DFT results

EAM (force field) predicts that B2 iron monoaluminide ((001)-plane biaxial strain: -0.8%) has a total energy per atom referenced to zero strain of 0.449 meV per atom and a mean in-plane stress σ∥ (positive = tensile) of -0.649 GPa. HSEsol predicts that a sheet of In4TeS3 (remark: doubtful) has a CBM depth below vacuum of 3.7 eV. PBEsol predicts that MgCdZn2Se4 (Pm) has a harmonic mean of the directional hole effective masses of 0.263 m_e, a modulus of rigidity (Hill average) of 20.20 GPa, a VRH Young's modulus of 54.12 GPa, a νH of 0.339 and a polycrystalline longitudinal sound velocity of 4.119 km/s. rVV10 gives PbSrTi2O6 (P4mm) (uniaxial strain ε = +3% along [110]) a volume of 13 Å3/atom.